Simulation summary

Task: estimate the PBEsol result for cubic PtNa2H6 (111) (space group Fm-3m, cubic) (12.5 Å film).
Answer: ionization potential 5.74 eV

Task: estimate the revPBE result for tetragonal AlCoRhTi (110) (space group P4mm, tetragonal) (4.2 Å film).
Answer: density of states within about 0.2 eV of the Fermi level 0.724 states/eV per atom